Calculated properties

| compound | space group | method | result |
|---|---|---|---|
| rhombohedral PaV3O6 | R3, No. 146 | r²SCAN+U | O 2p orbital occupancy per atom 4.9; mean energy of the filled oxygen 2p states measured from the valence band edge -4.88 eV |
| trigonal RbAgTiF6 | P312, No. 149 | DFT (r2SCAN) | F 2p orbital occupancy per atom 5.6; mean energy of the filled fluorine 2p states measured from the valence band edge -3.74 eV |
| monoclinic Y8Se3S4 | C2/m, No. 12 | DFT (r2SCAN) | Y 4d orbital occupancy per atom 2.2; Se 4p orbital occupancy per atom 4.6; centroid of the occupied Se 4p PDOS (EF = 0) -5.23 eV; S 3p orbital occupancy per atom 4.6; centroid of the occupied S 3p PDOS (EF = 0) -5.56 eV |
| NaFeP2O8 | P-1 | r²SCAN+U | Fe 3d orbital occupancy per atom 5.6; mean energy of the filled iron 3d states measured from the valence band edge -5.81 eV; P 3p orbital occupancy per atom 1.1; mean energy of the filled phosphorus 3p states measured from the valence band edge -5.07 eV; O 2p orbital occupancy per atom 4.9; mean energy of the filled oxygen 2p states measured from the valence band edge -3.06 eV |